At the r²SCAN level, a Zn atom (bonded to 4 O; 3.52 Å from the defect) at an O vacancy (charge 0; the missing O was bonded to 3 Ga; nearest metals Ga at 1.4 Å, Ga at 1.5 Å, Ga at 2.1 Å, Ga at 3.2 Å and Ga at 3.3 Å) in amorphous GaZnO_x (Ga/Zn = 5/1) (remark: such values missed their lab check; a learned potential made the glass; the sign means little, as η is near 1) shows a quadrupole coupling C_Q of ⁶⁷Zn of 20.6 MHz and a field-gradient asymmetry η of 0.93.
At the rev-vdW-DF2//r²SCAN+rVV10 level, (cyclopentadienyl)tris(dimethylamido)hafnium adsorbed on a full inhibitor layer of benzotriazole (bound by benzotriazole → C6H4N3* + ½ H2; 4.7 per nm²), less one molecule per cell, on bare copper(111) (1.48 nm² periodic slab model) (remark: not checked against measurements) shows a molecular adsorption energy (negative if bound) of -0.67 eV.
According to optB88-vdW//rev-vdW-DF2, the reaction Pt(MeCp)* → Pt* + (MeCp)* on Pt(111) (remark: the same calculation in rev-vdW-DF2 missed its lab check) has an activation barrier from the adsorbed reactant of 0.71 eV.
At the LAK on r²SCAN geometries level, an In atom (bonded to 5 O; to 6 O without the defect; 2.43 Å from the defect) at an O vacancy (charge +2; the missing O was bonded to 3 In and 1 Ga; nearest metals In at 2.0 Å, Ga at 2.2 Å, In at 2.4 Å, In at 2.8 Å and Zn at 3.5 Å) in low-density a-InGaZnO₄ model with ρ = 4.75 g·cm⁻³ (remark: such values missed their lab check, which had only other elements; a learned potential made the glass; the sign means little, as η is near 1) shows a quadrupole coupling C_Q of ¹¹⁵In of 105 MHz.
According to transition-state theory on r²SCAN+rVV10, the reaction Si-O + H2 → Si-H + H-O of one molecule with one Si-O bond in SiO₂ glass with six Si atoms per OH group (represented by Si₃₆O₇₅H₆) (at a typical Si–O–Si linkage of 157°, breaking bond 1.61 Å, target Si bonded to 4 O, leaving O to 2 Si) (remark: not checked against measurements; the glass is a bond-switching model; no tunnelling or back reaction) has a log10 of the prefactor in s⁻¹ (including the zero-point term, 900 °C) of 11.4.
At the HSE06 on r²SCAN geometries level, a Ga atom (bonded to 5 O; 2.73 Å from the defect) at an O vacancy (charge 0; the missing O was bonded to 1 In and 2 Ga; nearest metals Ga at 1.5 Å, Ga at 1.5 Å, In at 2.3 Å, Ga at 2.7 Å and Ga at 3.5 Å) in amorphous phase of In-Ga-Zn-O with 2:3:1 cation stoichiometry (remark: such values missed their lab check; a learned potential made the glass) shows a quadrupole coupling C_Q of ⁷¹Ga of -10.2 MHz.
At the scalar-relativistic PBE0 level, the Co–Mo pair (neutral atoms, isolated) (zero of energy at infinitely separated atoms, lowest electronic state obtained) (remark: not checked against measurements) shows an interaction energy (0.6 Å apart) of 994.3 eV, an interaction energy (0.7 Å apart) of 533.1 eV, an interaction energy (0.8 Å apart) of 296.2 eV, an interaction energy (0.9 Å apart) of 171.0 eV, an interaction energy (1 Å apart) of 100.9 eV and an interaction energy (1.1 Å apart) of 59.61 eV.
According to HSE, a Mg-on-Ga substitution next to an interstitial H atom (Mg_Ga–Hᵢ) in monoclinic Ga₂O₃ (ground-state structure at each charge state q) (remark: not checked against measurements) has a lowest principal value of the elastic dipole (positive if it expands the crystal) (charge 0) of 1.2 eV, a middle principal value of the elastic dipole (positive if it expands the crystal) (charge 0) of 5.2 eV and a highest principal value of the elastic dipole (positive if it expands the crystal) (charge 0) of 7.6 eV.
According to GGA-PBEsol, H diffusion along the coincidence interface of Rh(111) with Al-terminated α-Al2O3(0001) (3:1 lattice match, 30° rotation, strains of -2.2% and -2.2% in Al₂O₃) (remark: the same calculation in r2SCAN missed its lab check; an idealized interface; the cell's two interfaces act on each other across the thin layer) has an energy of the substitutional H above the most stable state of H there of 0.62 eV and an energy of the interstitial H above the most stable state of H there of 0.00 eV.
At the r²SCAN+rVV10//rev-vdW-DF2 level, the dissociation of adsorbed MoF₆ into adsorbed MoF₅ and F on Mo(110) (remark: the same calculation in rev-vdW-DF2 missed its lab check; the saddle is mainly another motion than the bond's breaking) shows an energy of the transition state relative to the gas-phase reactant of -2.82 eV.
According to PBEsol + non-self-consistent spin-orbit coupling on rescaled r²SCAN geometries, a free-standing 2.28 nm thick (001) film of TaP [I41md] (16 atomic layers, unlike faces with the top one Ta-terminated, 300 K, current along the more conductive in-plane <100> axis) (remark: not checked against measurements; functionals differ widely on its moments) has a ballistic conductance per width of 10.8 G₀/nm, a ballistic conductance per cross-sectional area of 0.368 ×10¹⁵ S/m², a ratio to the bulk's ballistic conductance per area of 10.3 and a ratio to the bulk's conductivity (at the same constant relaxation time) of 8.84.
At the r²SCAN+rVV10 level, the 180° polarization domain wall on the (010) plane of orthorhombic HfO₂ (space group No. 29, Pca2_1) (with the tetragonal pattern reversed and the polar layers shifted by half a cell, strained across the polar axis by 0% along a and +3% along b) (remark: not checked against measurements) shows a calculated band gap (of a single domain, on the supercell's k-mesh) of 4.9 eV, a calculated band gap (with the walls, on the supercell's k-mesh) of 4.3 eV, a valence band edge relative to a single domain's of 0.42 eV and a conduction band edge relative to a single domain's of -0.18 eV.
According to r²SCAN+SOC, orthorhombic ZrP₂ [#62] (geometry optimized at the r²SCAN level, axis convention b < a < c) has a mean Fermi velocity of 5.47 ×10⁵ m/s.
At the optB88-vdW//rev-vdW-DF2 level, SiCl₃N(CH₃)₂ adsorbed at the Ru/Si-terminated (110) face of CsCl-type RuSi (remark: the same calculation in rev-vdW-DF2 missed its lab check on binding energies) shows a harmonic free energy of adsorption at 10 Pa (200 °C) of 0.52 eV, a harmonic free energy of adsorption at 10 Pa (300 °C) of 0.78 eV and a harmonic free energy of adsorption at 10 Pa (400 °C) of 1.05 eV.
At the r²SCAN on r²SCAN+rVV10 geometries level, a C atom (bonded to 3 H and C; one of 2 alike) of intact adsorbed iPrOH on clean (111) surface of iridium (at a coverage of 0.98/nm²) shows a Bader charge of C (ground state) of 0.04 e, a Bader charge of C (with the core hole, counting its charge) of -1.10 e, an adsorbate's gain of Bader electrons with the core hole (which overstates the charge transfer) of 0.29 and a range of the initial-state C 1s shifts over the like atoms (highest less lowest) of 0.30 eV.
At the transition-state theory on rev-vdW-DF2//r²SCAN+rVV10 level, the reaction O-H* + Ru(EtCp)(NC4H4) → O-Ru(EtCp)* + pyrrole (Ru(EtCp)(NC4H4) = (ethylcyclopentadienyl)(pyrrolyl)ruthenium) at a full inhibitor layer of acetic acid (bound by AcOH + OH* → C2H3O2* + H2O; 3.4 per nm²), less one molecule per cell, on amorphous SiO2 with 4.1 OH per nm² (1.45 nm² cell, gas at 10 Pa) (remark: not checked against measurements; one patch of a glass that a learned potential made; the slab has a lower form; with estimated vibrations) shows a Arrhenius activation energy of the reaction from the adsorbed state (250 °C) of 1.36 eV, a log10 of the rate constant of the reaction from the adsorbed state in s⁻¹ (250 °C) of -1.1, a log10 of the reverse rate constant in s⁻¹ (250 °C) of 10.2 and a log10 of the reaction probability per collision (250 °C) of -10.2.